Relaxed structures from a DFT study of one Hf atom on free-standing monolayer 1H-WSe2 with a vacancy of one W and three of its Se neighbours (cut from the upper face)

They can include metastable forms and reference structures, such as a clean host or a free molecule. Learned potentials proposed many of the starting structures, and made any amorphous part.

A slab (HfSe51W26, net moment 2 μB), relaxed in r2SCAN+rVV10:
78
Lattice="14.8463 8.5715 0 -14.8463 8.5715 0 0 0 17" pbc="T T F"
Se 0.054 1.9 6.614
Se -1.585 16.203 6.615
Se -3.265 1.923 6.743
Se -1.651 4.819 6.731
Se 9.881 7.649 6.731
Se 1.686 4.778 6.766
Se 4.944 4.769 6.833
Se 8.237 4.775 6.821
Se -3.311 7.649 6.849
Se 0.016 7.679 6.821
Se 3.316 7.665 6.849
Se 6.6 7.671 6.849
Se -4.947 10.496 6.849
Se -1.626 10.533 6.833
Se -3.262 13.35 6.765
Se -8.279 4.818 6.936
Se -4.958 4.772 6.875
Se -10.011 7.641 6.928
Se -6.632 7.635 6.894
Se -11.59 10.389 6.869
Se -8.271 10.479 6.867
Se 8.267 10.536 6.875
Se 1.669 10.551 6.867
Se 4.951 10.554 6.894
Se 0.087 13.47 6.868
Se 3.256 13.477 6.928
W -1.519 2.886 8.31
W 11.621 8.5 8.31
W 1.551 2.874 8.387
W 0.012 5.711 8.431
W 9.939 5.762 8.431
W -1.681 14.419 8.387
Hf -0.004 0.041 8.466
W -4.856 2.841 8.5
W 4.921 2.879 8.513
W -3.264 5.711 8.492
W 3.294 5.728 8.489
W 6.598 5.746 8.491
W -4.952 8.601 8.529
W -1.645 8.613 8.491
W 1.662 8.616 8.507
W 4.955 8.616 8.529
W 8.301 8.599 8.492
W -6.598 11.452 8.507
W -3.281 11.483 8.489
W 0 11.498 8.513
W -6.583 5.738 8.567
W -9.942 5.778 8.613
W -11.683 8.53 8.611
W -8.287 8.598 8.561
W 3.29 11.506 8.56
W 6.618 11.46 8.567
W 1.65 14.481 8.611
Se -2.959 1.746 10.041
Se 3.165 1.955 10.138
Se -1.571 4.681 10.091
Se 1.596 4.72 10.112
Se 8.289 4.82 10.13
Se 0.003 7.612 10.13
Se 10.039 7.648 10.091
Se -3.257 13.458 10.111
Se -0.078 13.481 10.137
Se -4.875 4.738 10.183
Se -8.238 4.794 10.241
Se 4.945 4.792 10.164
Se -3.273 7.624 10.162
Se 3.294 7.632 10.171
Se -6.596 7.658 10.215
Se 6.64 7.651 10.162
Se -8.268 10.529 10.187
Se -4.93 10.532 10.171
Se -1.645 10.522 10.164
Se 1.626 10.524 10.187
Se 4.949 10.511 10.215
Se 8.339 10.481 10.183
Se -9.965 7.703 10.259
Se 3.226 13.406 10.259
Se -13.377 7.761 10.386

A slab (HfSe51W26, net moment 2 μB), relaxed in r2SCAN+rVV10:
78
Lattice="14.8463 8.5715 0 -14.8463 8.5715 0 0 0 17" pbc="T T F"
Se -1.605 16.15 6.597
Se 0.068 1.85 6.705
Se -3.264 1.883 6.783
Se -1.65 4.782 6.774
Se 1.693 4.753 6.807
Se 9.888 7.611 6.773
Se -3.258 13.312 6.804
Se -4.955 4.735 6.914
Se 4.948 4.728 6.88
Se -6.63 7.599 6.936
Se -3.307 7.612 6.889
Se 0.02 7.638 6.865
Se 3.322 7.628 6.896
Se 6.605 7.632 6.888
Se -11.587 10.349 6.92
Se -8.268 10.441 6.907
Se -4.947 10.457 6.886
Se -1.624 10.492 6.873
Se 1.675 10.509 6.907
Se 4.956 10.514 6.934
Se 8.27 10.497 6.914
Se -6.607 13.308 6.861
Se 0.083 13.419 6.9
Se -8.275 4.778 6.975
Se -10.005 7.598 6.967
Se 3.257 13.436 6.968
W 11.641 8.462 8.346
W -1.527 2.858 8.357
W 1.569 2.867 8.435
W -1.667 14.39 8.421
W -4.854 2.804 8.539
W -3.262 5.676 8.533
W 0.015 5.672 8.478
W 3.298 5.691 8.537
W 6.602 5.71 8.533
W -1.641 8.575 8.532
W 8.305 8.561 8.531
W -6.596 11.414 8.548
W -3.281 11.443 8.526
W -4.903 14.293 8.467
Hf -0.065 17.058 8.478
W -6.58 5.699 8.606
W -8.289 8.562 8.6
W -4.948 8.564 8.568
W 1.664 8.579 8.55
W 4.966 8.579 8.571
W -9.919 11.408 8.559
W 6.621 11.422 8.607
W 0.006 11.457 8.551
W 3.295 11.463 8.601
W 1.639 14.442 8.639
W -9.939 5.737 8.652
W -11.655 8.489 8.665
Se -2.962 1.71 10.082
Se -1.574 4.65 10.138
Se 10.051 7.61 10.123
Se -3.246 13.424 10.144
Se 3.17 1.921 10.188
Se -4.874 4.7 10.223
Se 1.602 4.698 10.167
Se 4.952 4.753 10.207
Se -3.271 7.589 10.203
Se 0.005 7.576 10.174
Se 3.301 7.598 10.213
Se 6.649 7.612 10.205
Se 8.342 10.442 10.222
Se -8.261 10.491 10.231
Se -4.926 10.495 10.211
Se -1.643 10.486 10.201
Se 1.631 10.487 10.229
Se -6.551 13.354 10.169
Se -0.077 13.44 10.173
Se -8.234 4.755 10.28
Se -6.593 7.621 10.252
Se -9.95 7.657 10.308
Se 4.954 10.473 10.257
Se 3.222 13.37 10.293
Se -13.37 7.733 10.403

A slab (HfSe51W26), relaxed in r2SCAN+rVV10:
78
Lattice="14.8463 8.5715 0 -14.8463 8.5715 0 0 0 17" pbc="T T F"
Hf -1.586 0.916 6.258
Se 0.38 2.065 6.905
Se -1.602 15.78 6.901
Se -3.571 2.062 6.99
Se -1.642 4.904 7.116
Se 9.778 7.542 7.116
Se 1.765 4.879 7.234
Se -3.344 13.174 7.234
Se -5.01 4.821 7.334
Se 0.033 7.702 7.316
Se -11.467 10.445 7.323
Se 8.166 10.499 7.334
Se -6.654 13.263 7.316
Se 0.067 13.281 7.323
Se -8.291 4.787 7.438
Se 4.965 4.755 7.363
Se -9.961 7.607 7.397
Se -6.635 7.608 7.409
Se -3.318 7.637 7.354
Se 6.573 7.626 7.354
Se 3.337 7.667 7.378
Se -8.248 10.441 7.388
Se -4.972 10.42 7.378
Se -1.636 10.466 7.363
Se 1.68 10.494 7.388
Se 4.94 10.514 7.409
Se 3.278 13.394 7.397
W -1.439 2.909 8.534
W 11.608 8.362 8.533
W 1.647 2.962 8.826
W -1.743 14.237 8.825
W -4.947 2.856 8.919
W -3.257 5.667 8.94
W 0.027 5.721 8.872
W 8.31 8.558 8.94
W -4.942 14.259 8.872
W 3.32 5.74 9.014
W 6.609 5.711 9.011
W -11.626 8.594 9.025
W -1.642 8.563 9.011
W 1.67 8.588 9.038
W -9.891 11.427 9.033
W -6.602 11.403 9.039
W -3.311 11.397 9.014
W 0.005 11.424 9.032
W 1.591 14.343 9.025
W -9.956 5.748 9.089
W -6.599 5.712 9.072
W -4.961 8.54 9.058
W -8.279 8.56 9.07
W 4.97 8.597 9.058
W 6.6 11.43 9.072
W 3.293 11.461 9.07
Se -13.797 7.966 9.881
Se -2.936 1.694 10.182
Se -1.532 4.544 10.461
Se 10.145 7.626 10.461
Se 3.129 1.955 10.615
Se -4.86 4.683 10.648
Se 1.589 4.728 10.595
Se 0.004 7.556 10.637
Se 8.36 10.438 10.648
Se -6.542 13.362 10.637
Se -3.301 13.403 10.595
Se -0.13 13.457 10.614
Se -8.264 4.771 10.741
Se 4.959 4.768 10.692
Se -3.264 7.535 10.663
Se -6.61 7.606 10.742
Se 3.314 7.619 10.71
Se 6.689 7.63 10.663
Se -10.018 7.692 10.722
Se -8.265 10.481 10.721
Se -4.941 10.464 10.71
Se -1.649 10.464 10.692
Se 1.637 10.489 10.721
Se 4.954 10.493 10.742
Se 3.175 13.401 10.722

A slab (HfSe51W26), relaxed in r2SCAN+rVV10:
78
Lattice="14.8463 8.5715 0 -14.8463 8.5715 0 0 0 17" pbc="T T F"
Se -1.615 16.158 6.598
Se 0.056 1.857 6.701
Se -1.662 4.788 6.771
Se 1.681 4.759 6.804
Se 9.874 7.616 6.769
Se 11.571 10.46 6.781
Se -3.27 13.318 6.8
Se -4.966 4.739 6.912
Se 4.936 4.733 6.877
Se -6.643 7.604 6.934
Se -3.319 7.618 6.886
Se 0.008 7.645 6.862
Se 3.31 7.634 6.893
Se 6.593 7.638 6.884
Se -11.599 10.353 6.919
Se -8.281 10.446 6.904
Se -4.959 10.462 6.883
Se -1.636 10.498 6.87
Se 1.664 10.516 6.904
Se 4.944 10.52 6.931
Se 8.258 10.503 6.911
Se -6.62 13.313 6.858
Se 0.072 13.426 6.898
Se -8.287 4.784 6.974
Se -10.017 7.603 6.965
Se 3.245 13.442 6.967
W 11.625 8.466 8.342
W -1.537 2.865 8.353
W 1.556 2.874 8.431
W -1.681 14.395 8.419
W -4.865 2.809 8.537
W -3.274 5.682 8.531
W 0.003 5.678 8.475
W 3.286 5.696 8.534
W 6.59 5.716 8.53
W -1.653 8.58 8.529
W 1.652 8.586 8.547
W 8.293 8.566 8.527
W -6.608 11.419 8.545
W -3.293 11.449 8.522
W -0.006 11.462 8.548
W -4.916 14.298 8.462
Hf -0.077 17.066 8.48
W 4.916 2.842 8.556
W -6.591 5.705 8.604
W -8.301 8.568 8.599
W -4.96 8.57 8.565
W 4.954 8.584 8.568
W 6.609 11.428 8.605
W 3.284 11.469 8.599
W 1.628 14.448 8.638
W -11.664 8.494 8.665
W 4.896 14.314 8.651
Se -2.969 1.713 10.078
Se -1.586 4.656 10.135
Se 10.038 7.615 10.121
Se -3.26 13.43 10.142
Se 3.158 1.928 10.186
Se -4.885 4.705 10.22
Se 1.59 4.704 10.163
Se 4.94 4.758 10.204
Se 8.283 4.788 10.165
Se -6.604 7.627 10.25
Se -3.282 7.595 10.2
Se -0.007 7.582 10.17
Se 3.289 7.604 10.21
Se 6.637 7.618 10.202
Se 8.33 10.447 10.219
Se -8.272 10.496 10.229
Se -4.938 10.5 10.208
Se -1.656 10.491 10.198
Se 1.619 10.492 10.227
Se -0.09 13.446 10.171
Se -8.245 4.76 10.279
Se -9.959 7.662 10.308
Se 4.942 10.478 10.255
Se 3.21 13.375 10.291
Se -13.38 7.738 10.402

A slab (HfSe51W26), relaxed in r2SCAN+rVV10:
78
Lattice="14.8463 8.5715 0 -14.8463 8.5715 0 0 0 17" pbc="T T F"
Se -0.002 1.916 6.674
Se -13.189 7.614 6.728
Se 13.185 7.615 6.674
Se -3.285 1.896 6.884
Se 3.274 1.893 6.873
Se -1.666 4.781 6.893
Se 1.655 4.8 6.878
Se -9.846 7.608 6.872
Se 9.872 7.624 6.893
Se -3.33 13.309 6.878
Se 3.334 13.294 6.872
Se -0.002 13.361 6.873
Se -8.208 4.739 6.984
Se -4.933 4.74 6.999
Se 4.931 4.736 6.997
Se 8.211 4.745 6.985
Se -6.583 7.615 7.006
Se -3.298 7.632 7.004
Se 3.297 7.629 7.005
Se 6.588 7.611 7.004
Se -0.003 7.659 6.985
Se -8.277 10.478 6.997
Se -4.958 10.472 7.005
Se -1.637 10.504 6.997
Se 1.634 10.5 6.997
Se 4.96 10.464 7.006
Se 8.275 10.474 7
W 1.522 2.852 8.439
W -11.586 8.463 8.441
W -1.71 14.399 8.439
W 1.724 14.373 8.441
Hf -0.063 0.038 8.488
W -1.532 2.822 8.46
W 11.636 8.487 8.46
W -4.875 2.814 8.637
W 4.862 2.807 8.628
W -9.92 5.727 8.577
W -3.273 5.695 8.641
W -0.004 5.685 8.58
W 3.265 5.685 8.638
W 9.921 5.732 8.58
W -8.283 8.558 8.638
W 8.278 8.559 8.641
W -3.291 11.472 8.637
W 0 11.529 8.628
W 3.293 11.465 8.638
W -6.579 5.703 8.662
W 6.576 5.702 8.663
W -4.944 8.574 8.677
W -1.651 8.596 8.663
W 1.647 8.594 8.662
W 4.949 8.566 8.677
W -6.619 11.419 8.662
W 6.618 11.417 8.662
Se -3.014 1.74 10.188
Se -1.585 4.64 10.232
Se 1.575 4.642 10.232
Se -10.021 7.612 10.236
Se 10.035 7.624 10.232
Se -11.871 10.285 10.164
Se 3.243 13.444 10.236
Se -3.233 13.457 10.232
Se 0.004 13.71 10.164
Se -4.902 4.717 10.312
Se 4.894 4.707 10.308
Se -8.277 4.778 10.292
Se 8.276 4.781 10.292
Se -6.623 7.617 10.322
Se -3.28 7.601 10.326
Se -0.002 7.585 10.293
Se 3.279 7.594 10.322
Se 6.623 7.611 10.326
Se -8.32 10.46 10.307
Se -4.937 10.506 10.322
Se 1.628 10.546 10.307
Se 4.938 10.498 10.322
Se 8.31 10.458 10.312
Se -1.63 10.551 10.308
